First-principles data

Compound; Symmetry; Case; Functional; Remark; Result
hydroxylated (0001) surface of hexagonal La₂O₃ with 10.0 OH groups per square nanometer; -; "band of the Hf-O stretch of O bonded to Hf and three La (mixed with the La-O stretch of O bonded to Hf and three La; one mode per cell) at the reacting site after the step O-H* + HfCl4 → O-HfCl3* + HCl, supercell cross-section 1.2 nm²"; rev-vdW-DF2; "such values missed their lab check in r2SCAN+rVV10; one of several forms of this termination; the product may have lower forms"; harmonic wavenumber 636 cm⁻¹
O/Ru(0001) at θ = 1/4 ML, hcp hollow sites, (2×2); -; "band of the skeletal bend at N bonded to two C and two Ru (mixed with the Hf-N stretch of N bonded to two C and Hf; motion of the slab's own bonds; the lower in wavenumber of 2 such; one mode per cell) at the reacting site after the step Hf(NMe2)4 → Hf(NMe2)3* + NMe2*, supercell cross-section 1.0 nm²"; DFT (PBEsol); "such values missed their lab check in r2SCAN+rVV10; the product may have lower forms"; harmonic wavenumber 301 cm⁻¹
amorphous SiO₂ with 4.1 OH/nm²; -; "band of the C-C stretch of CH2 bonded to C and Si (mixed with the C-C stretch of CH3 bonded to C; one mode per cell) at the reacting site after the step O-H* + Si(nPr)Cl3 → O-Si(nPr)Cl2* + HCl, supercell cross-section 1.5 nm²"; r²SCAN+rVV10; "such values missed their lab check in r2SCAN+rVV10; one small patch, and a learned potential made the glass; the product may have lower forms"; harmonic wavenumber 908 cm⁻¹
zinc-blende SiGe; -; B–O defect pair (B(Ge)–Oᵢ), an ordered alloy, charge -1, Cs symmetry, local vibrational mode: the 5th highest of 11, mostly of atoms other than the defect's O and B; r2SCAN meta-GGA; -; "harmonic wavenumber 432 cm⁻¹; harmonic LVM frequency with the defect's ¹⁶O replaced by ¹⁸O 432 cm⁻¹"
NH₂/NH-terminated β-Si₃N₄(0001) (6.0 NH₂ nm⁻², 6.0 NH nm⁻²); -; "band of the C-N stretch of N bonded to C and Mo (mixed with the Mo-N stretch of N bonded to C and Mo; the higher in wavenumber of 2 such; one mode per cell) at the reacting site after the step N-H* + Mo(NtBu)2(NMe2)2 → N-Mo(NtBu)2(NMe2)* + HNMe2, supercell cross-section 1.5 nm²"; DFT (PBEsol); "such values missed their lab check in r2SCAN+rVV10; the product may have lower forms"; harmonic wavenumber 1266 cm⁻¹
OH-terminated α-Al₂O₃(11̄02) with 4.1 terminal OH nm⁻² and 4.1 bridging OH nm⁻²; -; "band of the bend of OH bonded to three Al (mixed with the Al-O stretch of O bonded to three Al and Hf; the 4th highest in wavenumber of 4 such; one mode per cell) at the reacting site after the step O-H* + HfCl4 → O-HfCl3* + HCl, supercell cross-section 1.2 nm²"; DFT (PBEsol); "such values missed their lab check in r2SCAN+rVV10; the product may have lower forms; less sure, as it couples to atoms that were held"; harmonic wavenumber 605 cm⁻¹
wurtzite AlN; P6₃mc, No. 186; C–H defect pair (C(N)–Hᵢ), charge +1, Cs symmetry, local vibrational mode: the 2nd highest of 2, a bend or wag of H across its bond to C; PBEsol at r²SCAN's lattice; may lie within the host's longitudinal optical band; harmonic wavenumber 890 cm⁻¹
bare Mo(110); -; "band of the antisymmetric W-F stretch of F bonded to Mo and W (mixed with the Mo-F stretch of F bonded to Mo and W; one mode per cell) at the reacting site after the step WF4* → WF3* + F* (earlier: WF6 dissociates at its bond to F, then the fragment gives F to the face), 1.1 nm² cell"; r²SCAN+rVV10; "such values missed their lab check in r2SCAN+rVV10; the product may have lower forms"; harmonic wavenumber 495 cm⁻¹
4H-SiC; -; Si–Ti defect pair (Si(C)–Ti(Si)), 4H polytype, charge +3, Cs symmetry, local vibrational mode: the 2nd highest of 6, mostly of atoms other than the defect's Si, in a phonon gap; PBEsol at r²SCAN's lattice; "its lab check passed, but had no case like this; the ground state's spin is unsure"; harmonic wavenumber 703 cm⁻¹
cubic Y₂O₃; -; Si–vacancy defect pair (Si(Y)–v(O)), charge -1, C1 symmetry, local vibrational mode: the highest of 2, an asymmetric O-Si-O stretch; PBEsol at r²SCAN's lattice; its lab check passed, but had no case like this; harmonic wavenumber 680 cm⁻¹
pristine m-HfO₂(1̄11) surface; -; "band of the symmetric C-H stretch of CH3 bonded to Si (the lower in wavenumber of 2 such; one mode per cell) at the reacting site after the step SiMe2(NMe2)2 → SiMe2(NMe2)* + NMe2*, supercell cross-section 1.3 nm²"; rev-vdW-DF2; "such values missed their lab check in r2SCAN+rVV10; the product may have lower forms"; harmonic wavenumber 2891 cm⁻¹
amorphous InGaZnO₄ with 6.9 OH/nm²; -; band of the bend of OH bonded to Ga and In (one mode per cell) at the reacting site after the step O-H* + O-HfCl3* → (O)2HfCl2* + HCl (earlier: HfCl4 binds at O-H and loses Cl as HCl), supercell cross-section 1.2 nm²; r²SCAN+rVV10; "such values missed their lab check in r2SCAN+rVV10; one small patch, and a learned potential made the glass; the product may have lower forms"; "harmonic wavenumber 824 cm⁻¹; ω_harm (D in place of H) 648 cm⁻¹"
cubic InP; F4̄3m, No. 216; P on the In site, charge +1, Td symmetry, local vibrational mode: the 2nd highest of 4, mostly of atoms other than the defect's P, 3-fold degenerate, in a phonon gap; PBEsol at r²SCAN's lattice; "its lab check passed, but had no case like this; the structure changed as it relaxed; the cell may be too small"; ω_harm (64-site cell, 1 k-point) 268 cm⁻¹
ZnTe; F4̄3m, No. 216; P–H defect pair (P(Te)–Hᵢ), charge 0, C3v symmetry, local vibrational mode: the 6th highest of 7 found about its light atoms, mostly of atoms other than the defect's H and P, 2-fold degenerate, in a phonon gap; r2SCAN meta-GGA; "its lab check passed, but had no case like this; the defect has a further local mode, which wasn't calculated"; harmonic wavenumber 156 cm⁻¹
diamond-cubic Ge; -; B–Si defect pair (B(Ge)–Si(Ge)), at the measured lattice, charge -1, C3v symmetry, local vibrational mode: the 2nd highest of 4, 2-fold degenerate; r2SCAN meta-GGA; -; "harmonic wavenumber 522 cm⁻¹; ω_harm (64-site cell, 1 k-point) 537 cm⁻¹; ω_harm (defect B: ¹¹B → ¹⁰B) 546 cm⁻¹"
wurtzite GaN; P63mc; O on N's site next to Sn on Ga's site, charge 0, Cs symmetry, local vibrational mode: the only one, in a phonon gap; HSE06 at r²SCAN's lattice; its lab check passed, but had no case like this; harmonic wavenumber 357 cm⁻¹